First-principles data

1. monoclinic MgCrF5 (C2/c, no. 15): r2SCAN+U (remark: the magnetic order is undecided) largest atomic moment 2.38 μB, magnetisation 0.42 T, lead of parallel spins over the best other order 0.0 meV per magnetic atom
2. WMo2O7 (P21/c): r2SCAN+rVV10 (remark: the magnetic order is undecided) largest atomic moment 0.15 μB, magnetisation 0.00 T, size of the spin polarisation at Fermi level 0.00 %, lead of parallel spins over the best other order 0.0 meV per magnetic atom
3. orthorhombic PtIr2O6 (Pnma, no. 62): r2SCAN meta-GGA (remark: the magnetic order is undecided) largest atomic moment 0.17 μB, magnetisation 0.00 T, size of the spin polarisation at Fermi level 0.00 %, lead of parallel spins over the best other order -2 meV per magnetic atom
4. monoclinic Ca2RuO5 (C2, no. 5): r2SCAN meta-GGA (remark: the magnetic order is undecided) largest atomic moment 0.95 μB, magnetisation 0.00 T, lead of parallel spins over the best other order -1 meV per magnetic atom